Ag3AsS3 (space group R3c) by r2SCAN meta-GGA -> orientationally averaged effective hole mass (harmonic average) 0.548 mₑ
neighborite (NaMgF₃), uniaxial strain ∥ [100]: +3% by PBE+D3 (remark: doubtful) -> orientationally averaged effective hole mass (harmonic average) 7.518 mₑ
InAlO₃ (space group R32) by r2SCAN meta-GGA (remark: doubtful) -> orientationally averaged effective hole mass (harmonic average) 1.716 mₑ
HfZrO4 (space group Pc) by r2SCAN meta-GGA -> orientationally averaged effective hole mass (harmonic average) 1.825 mₑ
MgSiO3 (space group C2/m), +1% biaxial strain in the (001) plane by DFT-LDA (remark: doubtful) -> orientationally averaged effective hole mass (harmonic average) 6.419 mₑ
LuSbN₂F₂ (space group P4̄m2) by PBE+rVV10L (remark: doubtful) -> orientationally averaged effective hole mass (harmonic average) 2.348 mₑ
K₅Sr₂As₃ (space group I4/mmm) by DFT-LDA -> orientationally averaged effective hole mass (harmonic average) 0.478 mₑ
K₂La₂Hf₃O₁₀ (space group I4/mmm) by DFT (PBE) (remark: doubtful) -> orientationally averaged effective hole mass (harmonic average) 2.257 mₑ
orthorhombic SiS₂, uniaxial strain ∥ [010]: -2.25% by PBE+D3 -> orientationally averaged effective hole mass (harmonic average) 1.553 mₑ, strain energy per atom 0.282 meV atom⁻¹, applied uniaxial stress (σ > 0 for tension) -0.157 GPa
Lu₂ScInN₄ (space group I4̄m2) by DFT (PBE) -> orientationally averaged effective hole mass (harmonic average) 0.341 mₑ
ordered Ge₁.₅Si₁.₅N₄ (space group Pm), +4.5% shear deformation between [100] and [010] by DFT-LDA -> orientationally averaged effective hole mass (harmonic average) 1.211 mₑ
Li₂MgI₄ (space group P4̄2m) by DFT (PBE) (remark: doubtful) -> orientationally averaged effective hole mass (harmonic average) 1.039 mₑ
ScGe₂SbTe₅ (space group P3m1), +4.5% shear deformation between [11̄00] and [0001] by DFT-LDA -> orientationally averaged effective hole mass (harmonic average) 0.218 mₑ
MnTiO₃ (space group R3c), under 8 GPa pressure by DFT (PBEsol) (remark: doubtful) -> orientationally averaged effective hole mass (harmonic average) 4.165 mₑ
TiWO5 (space group I4mm), at 8 GPa by DFT (PBEsol) (remark: doubtful) -> orientationally averaged effective hole mass (harmonic average) 1.396 mₑ
KScSTe (space group Pmm2) by SCAN (remark: doubtful) -> orientationally averaged effective hole mass (harmonic average) 0.743 mₑ